| compound | space group | case | functional | remark | result |
|---|---|---|---|---|---|
| Ti$_{2}$In$_{3}$ | P4/m | - | HSE06 hybrid DFT | - | calculated energy band gap 0.00 eV |
| TaMn$_{2}$B$_{4}$ | Immm | - | r2SCAN meta-GGA | doubtful: it includes the strain energy of another functional's geometry | formation energy from the elements -0.59 eV per atom |
| SnGe$_{4}$O$_{5}$ | C2/m | - | SevenNet-l3i5 (machine-learned potential) | doubtful: it relaxed to a cell whose proportions differ from the given one's by over 8% | atomic volume 13.6 Å³ per atom |
| MoCoPt$_{2}$ | Pmm2 | spins up-down-up-down | HSE06 hybrid DFT | - | mean density of states in a window of roughly ±0.4 eV centred on E$_{F}$ 0.413 states/eV per atom; largest local spin magnetic moment μ$_{spin}$ 2.409 Bohr magnetons |
| Al$_{4}$NbGa$_{3}$ | I4/mmm | - | PET-OMat-S (machine-learned potential) | - | formation energy from the elements 0.00 eV per atom |
| V$_{2}$WO$_{8}$ | P1 | Cm order with 50% unlike pairs | HSE06 hybrid DFT | doubtful: it includes the strain energy of another functional's geometry | E − E(Cm order, 20% unlike pairs) 30.87 meV atom⁻¹ |
| WPd$_{2}$Ag | P4/mmm | at 16 GPa | HSEsol | - | atomic volume 14.4 Å³ per atom |
| NiAg$_{2}$CuO$_{4}$ | P2/m | +1% biaxial strain in the (001) plane, other dimensions held | r2SCAN meta-GGA | - | magnetization M 0.33 Bohr magnetons per atom |
| Sc$_{2}$TiZnN | P4/mmm | - | MS-B86bl | - | mean density of states in a window of roughly ±0.2 eV centred on E$_{F}$ 0.462 states/eV per atom |
| CaCe$_{2}$O$_{4}$ | Fd$\bar{3}$m | - | PBEsol+SOC | - | magnetization M 0.27 Bohr magnetons per atom |
| Ag$_{4}$Pt | R$\bar{3}$m | - | r2SCAN meta-GGA | - | c$_{33}$ 194.0 GPa; c$_{44}$ 26.88 GPa; Poisson's ratio ν$_{H}$ in the Hill approximation 0.371; speed of sound (longitudinal, polycrystalline) 3.797 km/s; polycrystalline transverse sound velocity 1.721 km/s; Debye temperature from elastic constants 226.2 K |
| Ca$_{2}$LiAuIn$_{4}$ | Amm2 | - | r2SCAN meta-GGA | - | formation energy from the elements -0.53 eV per atom |
| CPb$_{3}$ | Pmmn | - | HSE06 hybrid DFT | doubtful: it includes the strain energy of another functional's geometry | formation energy from the elements 0.91 eV per atom |
| GaB4P4Sb | Imm2 | - | vdW-DF3-opt2 | - | mean density of states in a window of roughly ±0.2 eV centred on E$_{F}$ 0.034 states/eV per atom |
| PbGe$_{2}$SSe$_{2}$ | Imm2 | at 2 GPa | DFT-LDA | - | atomic volume 21.9 Å³ per atom |
| MoZrSnSe6 | P312 | - | r²SCAN+rVV10 | - | K$_{0}$ 36 GPa |